{"compound": "cubic Ca3SnO (100) on cubic PbTe (100), lattice match 2", "method": "r²SCAN+rVV10 with HSE06 band edges", "valence band lineup (Ca3SnO measured from PbTe) [eV]": 1.99, "conduction band lineup (Ca3SnO measured from PbTe) [eV]": 1.85}
{"compound": "cubic Ge (110) on cubic Mg3NF3 (100), lattice match 2", "method": "r²SCAN+rVV10 with HSE06 band edges", "valence band lineup (Ge measured from Mg3NF3) [eV]": 3.04, "conduction band lineup (Ge measured from Mg3NF3) [eV]": -1.77}
{"compound": "orthorhombic Rb2Se3 (010) on cubic Si (110), lattice match 4", "method": "r²SCAN+rVV10 with HSE06 band edges", "valence band lineup (Rb2Se3 measured from Si) [eV]": -0.715, "conduction band lineup (Rb2Se3 measured from Si) [eV]": -0.286}
{"compound": "Ruddlesden-Popper Ba2ZrS4 (001) on trigonal SiO2 (10-11), lattice match 2", "method": "r²SCAN+rVV10 with HSE06 band edges", "valence band lineup (Ba2ZrS4 measured from SiO2) [eV]": 1.81, "conduction band lineup (Ba2ZrS4 measured from SiO2) [eV]": -4.69}